First-principles data

## chromium tin oxide (CrSnO<sub>2</sub>) (P6<sub>3</sub>/mmc, No. 194), under biaxial strain of +0.75% in the (11-20) plane
r²SCAN results
minimum optical phonon frequency ω<sub>min</sub> at the Γ point (imaginary modes negative): 41.83 cm⁻¹

## intermetallic HfTiInAl (P4mm, No. 99)
HSE results
minimum optical phonon frequency ω<sub>min</sub> at the Γ point (imaginary modes negative): 94.39 cm⁻¹